First-principles data

Crystal  Symmetry  Case  Method  Remark  Result
pristine AlN(10-10)  -  surface Al atom (bonded to 3 N, and to C of the adsorbate; 0.1 Å above the adsorbate-free surface's top heavy atom; one of 2 alike) beside intact adsorbed InMe3, θ = 1.08 nm⁻²  r²SCAN ΔSCF on r²SCAN+rVV10 geometries  its lab check passed, but had no case like this; partly dissociated, with a bond stretched by over 18%; its calibration, in a metal, may not carry over; at best metastable, as a reacted form is lower  Al 2p3/2 binding energy (referenced to the vacuum level of the adsorbate-free surface, calibrated to one measured line) 77.44 eV
a-Si₃N₄  -  reaction Si-N + HCl → Si-Cl + H-N of one molecule with one Si-N bond, at one 1.66 Å bond selected for low product energy, attacked Si coordinated by 4 N, leaving N by 3 Si, Si–N–Si angles of 113° and 121° to the breaking bond  r²SCAN+rVV10  a learned potential made the glass  calculated gamma-point energy gap of the simulation cell before exposure to the molecule 3.42 eV
[In(NO₃)₃(H₂O)₃] dissolved in water  -  octahedral, singlet, ligand bound by 3 O; ligand, in any protonation state: nitrate  ωB97M-V/SMD//B3LYP-D4 with no outer waters  -  energy of the highest occupied molecular orbital -10.732 eV; lowest virtual orbital energy εL (possibly a diffuse state) 0.211 eV; implicit-solvent free energy of solvation -158.0 kJ mol⁻¹; dipole moment 8.01 D
wurtzite Al₀.₆₇Sc₀.₃₃N alloyed with In at 2.08% of the cation sites  -  zero external stress, single Al₃₁Sc₁₆InN₄₈ SQS cell, concerted ferroelectric switching via layered hexagonal geometry  r²SCAN+rVV10  not checked against measurements  polarisation switching barrier 85.8 meV per formula unit; energy of the switched state relative to the initial state, with the dopant sites unchanged 5.4 meV per formula unit; ½ΔP on switching, c-axis component 110.7 μC/cm²
hydroxylated monoclinic HfO2(-111), with 2.3 terminal OH and 2.3 bridging OH per nm²  -  C atom (bonded to 2 H and 2 C; C-C 1.53 to 1.54 Å) of intact adsorbed BuPO3H2, coverage 0.76 per nm²  HSE06 ΔSCF on r²SCAN+rVV10 geometries  not checked against measurements; at best metastable, as a reacted form is lower  core-level C 1s binding-energy shift (relative to C bonded to 2 H and 2 C in gaseous BuPO3H2, 1.52 and 1.53 Å from its heavy neighbours) -0.62 eV
gas-phase dissociative ionization e⁻ + CF3CF=CHF → CF3CFCH⁺ (rearranged) + F + 2 e⁻  -  parent molecule: (Z)-1,2,3,3,3-pentafluoropropene  ωB97M-V//ωB97X-D3(BJ)  -  thermodynamic threshold energy at 0 K 12.99 eV
amorphous multicomponent oxide with In, Ga and Zn cations in a mole ratio of 3:1:2  -  O atom (bonded to 1 In, 1 Ga and 2 Zn; 2.96 Å from the defect) at interstitial H (charge -1; as H on metal; nearest metals Zn at 1.6 Å, In at 2.1 Å, Zn at 2.6 Å, Zn at 2.7 Å and Zn at 3.1 Å)  LAK on r²SCAN geometries  such values missed their lab check; a learned potential made the glass; usually not the lowest form at this charge  ¹⁷O quadrupolar coupling constant C_Q -2.64 MHz
a-SiCN:H (21 at.% H, Si₄₆N₃₂C₂₆H₂₈)  -  reaction Si-N + HF → Si-F + H-N of one molecule with one Si-N bond, at one 1.73 Å bond picked as typical, with the attacked Si bonded to 2 N and 2 C, and the leaving N to 3 Si at angles of 121° and 122° to the bond, at the transition state  r²SCAN+rVV10  the glass is a bond-switching model; the highest of 2 saddles; the attacked bond doesn't fully break  Bader effective charge of the Si being attacked 2.94 e; net Bader charge on the departing N -2.02 e; Bader charge of the fluorine from the molecule -0.84 e; net Bader charge on the transferring H 0.46 e
the gas-phase dissociative ionization e⁻ + GeCl3 → GeCl2 + Cl⁺ + 2 e⁻  -  -  CCSD(T)//ωB97X-D3(BJ)  not checked against measurements  thermodynamic threshold energy at 0 K 14.78 eV
B3 AlP  -  Mo replacing Al (Mo_Al)  r²SCAN with HSE06 band edges  a charge may not be stable  minimum stable charge q_min -1 e
gas-phase dissociative ionization e⁻ + Si(OMe)3(OPh) → Si(OMe)3⁺ + OPh + 2 e⁻  -  -  PBE0-D3(BJ)//ωB97X-D3(BJ)  not checked against measurements  thermodynamic threshold energy at 0 K 10.51 eV
a-InGaZnO₄ at a low density of 4.75 g/cm³  -  Zn atom (neighbours O at 1.84, 1.86 and 1.89 Å; nearest metal Zn at 2.71 Å; 2.8 Å from the defect) at an O vacancy (charge +2; the missing O was bonded to 1 Ga and 2 Zn; nearest metals Ga at 2.5 Å, Zn at 2.8 Å, Zn at 2.9 Å, In at 3.0 Å and Ga at 3.7 Å)  r²SCAN ΔSCF  not checked against measurements; a learned potential made the glass; without the cell's charged background, about 0.2 eV higher per unit of positive charge  ΔEB(Zn 2p) with respect to the pristine-film Zn average 0.92 eV
a shorted capacitor of tetragonal (P4mm) BaTiO3 (001) between NiO2-ended LaNiO3(001) electrodes  -  17 cation planes thick, ending in BaO, cubic perovskite LaNiO3 strained to fit the film, abrupt single-domain model  HSE06 band edges on the r²SCAN+rVV10 line-up  this method missed its lab check; sensitive to spin; a band edge is near the Fermi level in r2SCAN+rVV10, so carriers may spill into the film  electron injection barrier at the electrode from which the polarization points away 2.48 eV; electron barrier height for polarization directed toward the interface 1.72 eV; hole injection barrier at the electrode from which the polarization points away 0.83 eV; hole Schottky barrier height with polarization pointing toward the interface 1.59 eV
bare RuAl(110)  -  surface Ru atom (bonded to H, 6 Al and 4 Ru; 0.1 Å above the adsorbate-free surface's top heavy atom) beside reacted EtSH (split into C2H5S (on Ru) and H (on Ru)), coverage 1.00 per nm²  r²SCAN on r²SCAN+rVV10 geometries  other products may be lower  ground-state q_Bader(Ru) -1.67 e; atoms-in-molecules (AIM) charge on Ru with the core vacancy present and its charge counted -1.52 e
MgO  -  K replacing Mg (K_Mg), defects of charge -1 at 1 × 10²⁰ cm⁻³, no scattering by free electrons or holes  PBEsol (partly with r²SCAN force constants) + T-matrix and Boltzmann transport  the same calculation in r2SCAN missed its lab check on dopants that give free carriers; the defect's scattering is probably a little low  reduction in lattice thermal conductivity at 300 K 21 %; 300 K thermal resistivity rise due to defects 4.8 m K/kW
GaAs  F-43m  Ti on Ga's site at the extrinsic stacking fault on (111), net charge +1 e  r²SCAN (VASP)  not checked against measurements; uncertain by about 0.005 eV from the potential step across the fault  dopant segregation energy at the site closest to the fault plane, taken from the side of the polar fault with the lower dopant energy, negative values meaning segregation is favored -0.054 eV; dopant segregation energy at the most favorable site near the fault, taken from the side of the polar fault with the lower dopant energy, negative values meaning segregation is favored -0.071 eV
reaction MoCp(CO)2(NO)* → MoCp(CO)2* + NO* on Mo(110) precovered with 1.1 (Cp) per nm²  -  in-plane cell area 1.75 nm²  harmonic transition-state theory on optB88-vdW//rev-vdW-DF2  the same calculation in rev-vdW-DF2 missed its lab check on clean surfaces' barriers; it may split as it lands; only an estimate, as no saddle converged; may be too fast, as any rise to the separated fragments isn't counted  log10 of the forward rate coefficient in s⁻¹ at 200 °C 7.7; log10 of the forward rate coefficient in s⁻¹ at 300 °C 8.7; log10 of the forward rate coefficient in s⁻¹ at 400 °C 9.4
bare Ru(0001)  -  reaction Ru(dmbd)(CO)3 → C9H9O3Ru* + H* (by C-H scission; Ru(dmbd)(CO)3 = tricarbonyl(2,3-dimethylbutadiene)ruthenium) at a full inhibitor layer of 3-hexyne (bound by hexyne → C6H9* + ½ H2; 3.2 per nm²), less one molecule per cell,, 1.57 nm² cell, gas at 10 Pa  transition-state theory on optB88-vdW//r²SCAN+rVV10  not checked against measurements; with estimated vibrations  Arrhenius Ea of the reaction from the adsorbed state at 250 °C 1.44 eV; log10 of the rate constant from the adsorbed state in s⁻¹ at 250 °C -2.1; lg of the reactive collision probability at the surface at 250 °C -15.2
F-decorated O vacancy near the interface of amorphous SiO₂ on amorphous InGaZnO₄ (interface model 2)  -  d_int = 1.7 Å (in a-SiO₂, from interface #1)  r²SCAN  one site in one model; a nearby site is lower; a lower state of another sort isn't counted; includes a wider rearrangement of the stack; not checked against measurements  binding energy with respect to atomic F (positive = exothermic binding), q = +1 → +1 6.67 eV
the transition state in the aqueous cleavage of the Si-Si bond of Si(SiH3)F2-SiH3 (a cluster model of silicon) by acid hydrolysis with H3O⁺  -  3 further explicit waters, etchant at 1 mol/L, direct path with no adduct; at this point: Si-O forms, Si-Si breaks and H transfer  B3LYP-D4/C-PCM  -  Si–Si_LG distance (LG: leaving group) 3.401 Å; imaginary frequency (absolute value) 77 cm⁻¹; interatomic distance r(Si-O) for the developing bond 1.660 Å; forming bond–leaving group bond angle 73 °
ZnO  -  interstitial Mn diffusion, path: the lowest for long-range travel, charge +2  HSE06  a rival form or path lies close; the supercell may bias an open shell's anisotropy; not checked against measurements  lowest principal value of the elastic dipole difference, saddle point minus orientation-averaged ground state (positive = expansive) -1.2 eV; intermediate principal value of the saddle-point elastic dipole tensor relative to the orientation-averaged ground state (positive = expansive) 1.6 eV; largest principal value of the saddle-point elastic dipole tensor relative to the orientationally averaged ground-state dipole tensor (positive for lattice expansion) 4.2 eV
amorphous multicomponent oxide with In, Ga and Zn cations in a mole ratio of 3:1:1  -  In atom (bonded to 6 O; to 5 O without the defect; 3.67 Å from the defect) at interstitial H (charge -1; as H on metal; nearest metals In at 1.8 Å, Ga at 1.9 Å, In at 2.8 Å, In at 3.0 Å and In at 3.2 Å)  r²SCAN  not checked against measurements; a learned potential made the glass; usually not the lowest form at this charge; without the cell's charged background, about 0.2 eV higher per unit of positive charge; with the core hole its sign may differ  initial-state indium 1s core-electron binding energy minus its mean value in the film without defects -0.20 eV; In 1s binding energy shift in the initial-state approximation, relative to the same atom without the defect -0.20 eV
hydrogenated amorphous silicon carbonitride (SiCN:H) with 39% H (modelled as Si36N22C28H54)  -  reaction Si-CH3 + H2S → Si-SH + CH4 of one molecule with one Si-CH3 bond, at one 1.87 Å bond picked for a low product, with the attacked Si bonded to 2 N and 2 C, and the leaving C to 3 H and 1 Si at angles of 109°, 110° and 114° to the bond  r²SCAN on r²SCAN+rVV10 geometries  barely checked against measurements; the glass is a bond-switching model; other bonds change too; probably about 0.2 eV too low, to judge by coupled cluster on molecules  E(TS) − E(free molecule) − E(empty glass) 2.09 eV; transition-state energy above the molecule's lowest state beside the bond 2.01 eV
BeO  P6₃mc  I3 (T2) stacking fault on (0001)  LDA on r²SCAN geometries  -  potential energy offset for electrons across the fault, cation-face side minus anion-face side -0.267 eV
zinc-blende SiGe  F-43m  B on Ge's site next to a vacancy of Si, an ordered alloy, net spin 2 μB at charge -1 and 1 μB at charge -2  DD-r²SCAN  the spin is unsure; the pair isn't bound at some charges  (-/2-) double acceptor level above the valence band 0.86 eV; (-/2-) double acceptor level below the conduction band 0.23 eV
amorphous TiO2 with 4.1 OH per nm²  -  reaction O-H* + Ru(EtCp)2 → O-Ru(EtCp)* + EtCpH (Ru(EtCp)2 = bis(ethylcyclopentadienyl)ruthenium) at a full inhibitor layer of (dimethylamino)trimethylsilane (bound by SiMe3(NMe2) + H* → SiC3H9* + C2H7N; 3.4 per nm²), less one molecule per cell,, 1.46 nm² cell  optB88-vdW//r²SCAN+rVV10  not checked against measurements; one patch of a glass that a learned potential made  apparent barrier (transition state vs. separated reactants) 0.73 eV; activation energy Ea referenced to the adsorbed state 1.95 eV; inhibitor-induced shift in transition-state energy (inhibited minus uninhibited surface, each at its best site) 0.71 eV; ΔE_rxn (separated reactants → adsorbed products) -0.30 eV; ΔE_rxn (separated reactants → separated products) 1.19 eV
Cl at the coincidence interface of Rh(111) with cubic (3C) SiC(111) terminated by Si  -  solute coverage 1 atom per 0.75 nm², 4:3 coincidence cell, 30° rotation, SiC strained 0.7% and 0.7%  r²SCAN  not checked against measurements; an idealized interface, with no sites tried inside the SiC  segregation energy at the most stable site, relative to a substitutional site in bulk Rh (negative = favorable segregation) -1.13 eV
NiAl  Pm-3m  N trapped at a vacancy of Al  RPBE on rescaled r²SCAN geometries  not checked against measurements; the lone vacancy reconstructs, with one Ni atom moved from its own site to a site of Al  log10 of the vacancy-to-host-atom ratio at which half of the nitrogen is trapped at 100 °C -14.6; log10 of the vacancy-to-host-atom ratio at which half of the nitrogen is trapped at 400 °C -8.1; log10 of the vacancy-to-host-atom ratio at which half of the nitrogen is trapped at 800 °C -5.1
Cu  Fm-3m  free-standing 0.83 nm thick (111) film, 4 monolayers, 300 K, transport along [10-1]  RPBE on rescaled r²SCAN geometries  not checked against measurements  G_ball/W (ΔEF = -0.2 eV) 12.5 G₀/nm; G_ball/W (ΔEF = -0.1 eV) 12.6 G₀/nm; G_ball/W (ΔEF = +0.1 eV) 12.9 G₀/nm; G_ball/W (ΔEF = +0.2 eV) 13.0 G₀/nm
the gas-phase reaction SbMe2(nPr) → SbMe2 + nPr  -  -  CCSD(T)//PBE0-D3(BJ)  -  bond strength as the dissociation enthalpy at T = 298 K 240.1 kJ mol⁻¹
single gas-phase pair of neutral Ar and Cd atoms  -  lowest electronic state obtained, classical binary collision, repulsive part of the potential only, energy in the centre-of-mass frame  scalar-relativistic LDA  not checked against measurements  diffusion cross section at 100 eV 4.19 Å²; diffusion cross section at 300 eV 2.49 Å²; diffusion cross section at 1000 eV 1.34 Å²
gas-phase dissociative electron attachment e⁻ + La(iPrCp) → La⁻ + iPrCp  -  -  r²SCAN-D4//ωB97X-D3(BJ)  not checked against measurements; a ground state's spin is unsure; an atom's spin-orbit lowering may be too small  thermodynamic threshold energy at 0 K 3.49 eV